Computed values

We ran HSE06 on a neutral vacancy on the magnesium sublattice (next to 12 Mg) in Mg7In (Fm-3m) (64-atom cell, Mg-rich) (remark: doubtful: it includes the strain energy of another functional's geometry) and found that its energy of formation is 1.07 eV. When a neutral vacancy on the tin sublattice (next to 6 Nb and 6 Sn) in TiNbCSn (P-6m2) (32-atom cell, from the pure elements) is calculated with r²SCAN (remark: doubtful), the energy of formation is 0.99 eV. When neutral aluminum on the scandium site in Sc2Zn3Al (P6_3/mmc) (36-atom cell, from the pure elements) is calculated with LDA (remark: doubtful: it includes the strain energy of another functional's geometry), the energy of formation is 1.14 eV. When a neutral Au interstitial in AuAg5Te8 (I-4) (28-atom cell, from the pure elements) is calculated with LDA (remark: doubtful: it includes the strain energy of another functional's geometry), the energy of formation is 0.44 eV. When neutral interstitial oxygen in MgNiZn11 (P-1) (26-atom cell, from the pure elements) is calculated with HSE06 (remark: doubtful: it includes the strain energy of another functional's geometry), the energy of formation is -1.59 eV. We ran rVV10 on a neutral S vacancy (site 5 of 8) in Ta2WVS8 (P3m1) (36-atom cell, from the pure elements) and found that its energy of formation is 1.24 eV. When the neutral titanium self-interstitial in Ti9VSi6 (P312) (32-atom cell, from the pure elements) is calculated with r²SCAN, the energy of formation is 2.64 eV. We ran HSE06 on neutral interstitial hydrogen in Si6Ge5Sn (P-4m2) (24-atom cell, from the pure elements) (remark: doubtful: it includes the strain energy of another functional's geometry) and found that its energy of formation is 1.65 eV. When a neutral vacancy on the calcium sublattice (site 1 of 2) in Ca2GeS4 (P2_1) (28-atom cell, from the pure elements) is calculated with rMS-RPBEl (remark: doubtful: it includes the strain energy of another functional's geometry), the energy of formation is 5.51 eV. We ran r2SCAN+D3(BJ) on neutral interstitial lithium in TiSiO4 (F-43m) (24-atom cell, from the pure elements) and found that its energy of formation is 1.07 eV. We ran r²SCAN on a neutral P interstitial in NiHfP2 (P4/nmm) (32-atom cell, from the pure elements) and found that its energy of formation is 4.43 eV. When a neutral Cu vacancy in Ag2CuVTe4 (P-42m) (32-atom cell, from the pure elements) is calculated with HSE06 (remark: doubtful: it includes the strain energy of another functional's geometry), the energy of formation is 1.18 eV. When a neutral Mg vacancy (site 2 of 3) in Mg5Y6Bi (Immm) (24-atom cell, from the pure elements) is calculated with r2SCAN+SOC (remark: doubtful: it includes the strain energy of another functional's geometry), the energy of formation is 1.91 eV. When a neutral vacancy on the tungsten sublattice (next to 4 Mo, 4 Ni and 4 W) in W3Mo3Ni2 (P4mm) (32-atom cell, from the pure elements) is calculated with r²SCAN, the energy of formation is 2.33 eV. We ran PET-OMAD-S (machine-learned potential) on a neutral vacancy on the indium sublattice (4-fold site) in BaAuIn3 (I4mm) (25-atom cell, from the pure elements) and found that its energy of formation is 1.22 eV. When a neutral vacancy on the gold sublattice (next to 6 Ba and 1 Pt) in Ba6PtAu2Zn (R3) (30-atom cell, from the pure elements) is calculated with r2SCAN+SOC (remark: doubtful: it includes the strain energy of another functional's geometry), the energy of formation is 1.37 eV. When the neutral boron self-interstitial in CaPt3B (P-31m) (30-atom cell, from the pure elements) is calculated with HSE06 (remark: doubtful: it includes the strain energy of another functional's geometry), the energy of formation is 0.43 eV. We ran MACE-MPA-0+D3(BJ) (machine-learned potential) on a neutral Li interstitial in HfVBr6 (P-31m) (24-atom cell, from the pure elements) and found that its energy of formation is -1.37 eV. We ran SCAN on a neutral Te interstitial in Pd2SbTe3 (P-3) (36-atom cell, from the pure elements) (remark: doubtful: it includes the strain energy of another functional's geometry) and found that its energy of formation is 1.40 eV. We ran BLYP on neutral nickel on the iridium site in Ti3Ir2NiInAl2 (Amm2) (27-atom cell, from the pure elements) (remark: doubtful: it includes the strain energy of another functional's geometry) and found that its energy of formation is 1.14 eV. We ran LDA on neutral tin on the cobalt site in CoZnSnO4 (Imma) (28-atom cell, from the pure elements) (remark: doubtful: it includes the strain energy of another functional's geometry) and found that its energy of formation is -0.12 eV. We ran r²SCAN on a neutral vacancy on the cesium sublattice in Cs2KRhF6 (Fm-3m) (40-atom cell, from the pure elements) and found that its energy of formation is 4.62 eV. We ran GGA-PBEsol on a neutral vacancy on the palladium sublattice (12-fold site) in VPd5As (P4/mmm) (28-atom cell, from the pure elements) and found that its energy of formation is 1.99 eV. We ran r²SCAN on a neutral Au vacancy in Ti3AuC (Cmcm) (30-atom cell, from the pure elements) and found that its energy of formation is 2.65 eV.